Simulation summary

Q: What does GFN1-xTB (tight binding) give for Al7As2N2P3 (space group Cm)?
A: The shear modulus (Hill average) is 33.62 GPa and the Young's modulus (Hill average) is 86.96 GPa.

Task: estimate the GGA-PBE result for GaInSb2 (space group P3m1) (remark: doubtful).
Answer: shear modulus (Hill average) 22.81 GPa, Young's modulus (Hill average) 57.48 GPa, elastic constant C11 72.38 GPa, elastic constant C12 26.06 GPa, elastic constant C13 18.92 GPa and elastic constant C33 86.83 GPa

Q: What does GGA-PBEsol give for cubic GeSe?
A: The shear modulus (Hill average) is 49.43 GPa, the Young's modulus (Hill average) is 118.9 GPa, the elastic constant C11 is 187.4 GPa, the elastic constant C12 is 6.23 GPa and the elastic constant C44 is 32.16 GPa.

Task: estimate the PET-OMat-S (machine-learned potential) result for HfSiC2 (space group P3m1).
Answer: shear modulus (Hill average) 46.37 GPa, Young's modulus (Hill average) 127.1 GPa, elastic constant C11 286.2 GPa, elastic constant C12 96.61 GPa, elastic constant C13 94.36 GPa and elastic constant C33 333.9 GPa

Q: What does GGA-PBEsol give for wurtzite SiGe (space group P63mc)?
A: The shear modulus (Hill average) is 56.82 GPa, the Young's modulus (Hill average) is 138.2 GPa and the energy relative to the Cm structure is 3.10 meV/atom.

Task: estimate the Stillinger-Weber (force field) result for CdHgSe2 (space group P-4m2).
Answer: shear modulus (Hill average) 24.59 GPa, Young's modulus (Hill average) 63.81 GPa, elastic constant C11 88.17 GPa, elastic constant C12 29.80 GPa, elastic constant C13 39.72 GPa and elastic constant C33 78.26 GPa

Q: What does GGA-PBE give for zinc blende OZn?
A: The shear modulus (Hill average) is 40.60 GPa, the Young's modulus (Hill average) is 110.3 GPa, the elastic constant C11 is 157.2 GPa, the elastic constant C12 is 116.9 GPa and the elastic constant C44 is 64.64 GPa.
Measurements on OZn (P63mc) find a shear modulus of 45.5 GPa (298 K, isotropic average from single-crystal elastic constants) and a Young's modulus of 125 GPa (polycrystal, 298 K).

Q: What does Stillinger-Weber (force field) give for hexagonal CdTe?
A: The shear modulus (Hill average) is 19.94 GPa, the Young's modulus (Hill average) is 51.75 GPa, the elastic constant C11 is 70.56 GPa, the elastic constant C12 is 30.33 GPa, the elastic constant C13 is 26.96 GPa and the elastic constant C33 is 73.83 GPa.
Measurements on CdTe (F-43m) find a shear modulus of 14.2 GPa. Measurements on CdTe (cubic, F-43m) find a Young's modulus of 36.52 GPa.

Q: What does GGA-PBEsol give for GeSi5Sn2 (space group P-42m)?
A: The shear modulus (Hill average) is 45.87 GPa, the Young's modulus (Hill average) is 113.7 GPa, the elastic constant C11 is 117.3 GPa, the elastic constant C12 is 49.95 GPa, the elastic constant C13 is 49.97 GPa and the elastic constant C33 is 119.3 GPa.

Task: estimate the MACE-MPA-0 (machine-learned potential) result for FeMn2Ni9 (space group Cmmm).
Answer: shear modulus (Hill average) 100.6 GPa and Young's modulus (Hill average) 258.1 GPa

Q: What does SevenNet-l3i5 (machine-learned potential) give for Ba2HfO6Zr (space group P4/mmm)?
A: The shear modulus (Hill average) is 93.10 GPa, the Young's modulus (Hill average) is 232.2 GPa, the elastic constant C11 is 298.2 GPa, the elastic constant C12 is 80.55 GPa, the elastic constant C13 is 80.17 GPa and the elastic constant C33 is 298.1 GPa.

Task: estimate the MACE-MPA-0 (machine-learned potential) result for MgSiO3 (space group R3c).
Answer: shear modulus (Hill average) 133.8 GPa, Young's modulus (Hill average) 332.8 GPa, elastic constant C11 447.0 GPa, elastic constant C12 151.5 GPa, elastic constant C13 99.79 GPa and elastic constant C33 367.5 GPa
Measurements on MgSiO3 (perovskite, Pnma) find a shear modulus of 175 GPa (298 K). Measurements on MgSiO3 (phase not stated) find a Young's modulus of 90 GPa (ceramic).

Q: What does PET-OMat-S (machine-learned potential) give for Ti (space group Fm-3m)?
A: The shear modulus (Hill average) is 34.21 GPa, the Young's modulus (Hill average) is 90.47 GPa, the elastic constant C11 is 115.5 GPa, the elastic constant C12 is 69.55 GPa, the elastic constant C44 is 44.69 GPa and the Poisson's ratio (Hill average) is 0.322.
In the lab, Ti (hcp, P63/mmc) shows a Young's modulus of 117 GPa and a Poisson's ratio of 0.34. In the lab, Ti (α (hcp), P63/mmc) shows a shear modulus of 45.6 GPa (293 K).

Task: estimate the PET-OMAD-S (machine-learned potential) result for CHf4N2 (space group Cmme).
Answer: shear modulus (Hill average) 124.4 GPa, Young's modulus (Hill average) 311.9 GPa, Poisson's ratio (Hill average) 0.254, longitudinal speed of sound in a polycrystal 5.295 km/s, transverse speed of sound in a polycrystal 3.040 km/s and elastic Debye temperature 424.4 K

Q: What does SevenNet-0 (machine-learned potential) give for HfO3Zn (space group R3c)?
A: The shear modulus (Hill average) is 71.75 GPa, the Young's modulus (Hill average) is 190.2 GPa, the elastic constant C11 is 297.5 GPa, the elastic constant C12 is 150.5 GPa, the elastic constant C13 is 126.5 GPa and the elastic constant C33 is 247.8 GPa.

Q: What does DFT-LDA give for GaIn2Sb3 (space group Imm2)?
A: The shear modulus (Hill average) is 25.43 GPa, the Young's modulus (Hill average) is 65.05 GPa, the Poisson's ratio (Hill average) is 0.279, the Vickers hardness (empirical estimate) is 3.840 GPa, the longitudinal speed of sound in a polycrystal is 3.780 km/s and the transverse speed of sound in a polycrystal is 2.092 km/s.